Simulation summary

HSE06 on r2SCAN geometries gives an In atom (with a share of the trapped electrons; neighbours O at 2.13, 2.20, 2.23, 2.35 and 2.46 Å; nearest metal Ga at 2.72 Å; 3.21 Å from the defect) at interstitial H (charge -1; as a hydroxyl; nearest metals Ga at 2.6 Å, Ga at 2.6 Å, Zn at 3.1 Å, Zn at 3.1 Å and Zn at 3.2 Å) in InGaZnO4 quenched into the amorphous state at 3 K ps⁻¹ (remark: such values missed their lab check, which had only other elements; a learned potential made the glass; metals trap two of the electrons, and in HSE06 such forms are almost never as stable as charge +1; includes a lasting rearrangement of the glass) a quadrupole coupling C_Q of ¹¹⁵In of -211 MHz and a field-gradient asymmetry η of 0.62.